DFT results

CaTeMoO₆ in P4̄2₁m
functional: DFT-LDA
remark: doubtful: it includes the strain energy of another functional's geometry
E_form: -2.33 eV atom⁻¹

Ca₄N₂BrI in R3̄m, (112̄0) face, 5.6 Å thin film
functional: r2SCAN+rVV10+SOC
E_vac − E_VBM: 3.19 eV

Sc₃ZnN in Imma, neutral nitrogen monovacancy, 30-atom simulation cell, with respect to the elemental phases
functional: r2SCAN+D3(BJ)
remark: doubtful: it includes the strain energy of another functional's geometry
formation energy E_f: 5.19 eV

In₃Al₂AsSb₄ in C2, (100) face, 9.9 Å thin film
functional: DFT-LDA
remark: doubtful: it includes the strain energy of another functional's geometry
γ_surf: 0.75 J/m²

K₂NaInBr₄ in P2/m, thallium on the indium site, site fraction 1/4
functional: DFT-LDA
remark: doubtful: it includes the strain energy of another functional's geometry
substitutional energy: -0.37 eV

TiCu₂Al₄ in R3m, (112̄0) face, 5.6 Å thin film
functional: r2SCAN+rVV10
workfunction: 4.08 eV

LaScNi₂Ga₂ in P3̄m1
functional: hybrid DFT (HSE06)
remark: doubtful: it includes the strain energy of another functional's geometry
E_form: -0.64 eV atom⁻¹

HfPdSi₂ in Pmc2₁, (010) face, 13.9 Å thin film
functional: hybrid DFT (HSE06)
calculated bandgap: 0.00 eV

NaCu₃ZrSe₂S₂ in Cmm2
functional: hybrid DFT (HSE06)
electron effective mass: 0.37 m_e

Ta₃NbIr₅ in Imm2
functional: hybrid DFT (HSE06)
mean atomic volume: 15.7 A^3/atom

MgCdSSe in Pmc2₁, tellurium on the selenium site, site fraction 1/8
functional: hybrid DFT (HSE06)
unit-cell parameter a: 4.223 angstrom
cell parameter along the b axis: 7.268 angstrom
cell parameter along the c axis: 6.817 angstrom
average nearest-neighbor distance at the 4-coordinate dopant site: 2.771 angstrom
relative change in volume per atom: 1.411 %

Y2PtAl6Ge4 in R-3m, Si substituting for Ge (7-fold site), 1 in 16
functional: r2SCAN+rVV10
mean density of states in a window of roughly ±0.4 eV centred on EF: 0.212 states/eV per atom